DFT results

Calculations on Pb3SnO6 (lead tin oxide) in #148 with TASK yield a computed direct gap Eg,dir of 1.997 eV.